Simulation summary

Compound & Space group & Case & Theory & Electronic DOS in a window of about ±0.4 eV centered on the Fermi energy [states/eV per atom] & DOS spin polarization near EF [%] & Total spin magnetic moment of the cell [μ_B] & Largest local magnetic moment (spin contribution) [μ_B] \\
\hline
fct CoPt & - & manganese at the cobalt position, 25% Mn substitution & WC & 1.098 & -36.89 & 10.38 & 3.345 \\
Ag2MnGeTe4 & I-42m & neutral Mn interstitial, 32-atom cell & PBEsol & 0.338 & 20.41 & 21.32 & 4.101 \\